Calculated properties

compound; space group; method; remark; average volume per atom [Å³/atom]
Cu7Ag; P-6m2; r2SCAN meta-GGA; -; 13
In6Ag3Ni2Co; Pm; r2SCAN meta-GGA; -; 18
GaAuPdPt; P4mm; r2SCAN+SOC; -; 15
Sc2FeSi2; P4/mbm; r2SCAN meta-GGA; doubtful; 16
Ni2RhIrMo4; P4/mmm; PET-OMat-S (machine-learned potential); -; 14
LiZr4; C2/m; PET-OMat-S (machine-learned potential); -; 21
Ba3Sb2Si2; Immm; DFT (PBEsol); -; 33
CdHgSeTe; R3m; DFT (PBEsol); -; 32